Q: What does GGA-PBEsol give for AgPS$_3$ (space group C2/m)?
A: The formation energy is -0.2 eV per atom.

Q: What does r²SCAN give for the (010) surface of HfZrO4 (space group Pc) (15.1 Å film)?
A: The ionization potential is 7.3 eV.